First-principles data

Hg2Mg2S3Se (space group P3m1) was studied in PET-OMat-S (machine-learned potential), where its atomic volume equals 25.9 A^3/atom.